Computed values

| formula | symmetry | theory | hole mass (harmonic mean over directions) [m_e] |
|---|---|---|---|
| ScInO$_3$ | No. 12 | DFT-PBE | 1.748 |